crystal, space group, functional, density of states within about 0.2 eV of the Fermi level [states/eV per atom], Drude plasma energy (mean over directions) [eV], Drude plasma energy (in the basal plane) [eV], Drude plasma energy (along c) [eV], "resistivity times mean free path, ρλ (mean over directions) [10⁻¹⁶ Ω m²]", "resistivity times mean free path, ρλ (in the basal plane) [10⁻¹⁶ Ω m²]"
Nb2ZrCN2, P3m1, DFT (r2SCAN), 0.425, 7.197, 7.265, 7.059, 7.360, 7.114